DFT results

With PBE+U, we obtain for strontium cobalt vanadate in #148 a net moment of 0.00 μB/atom.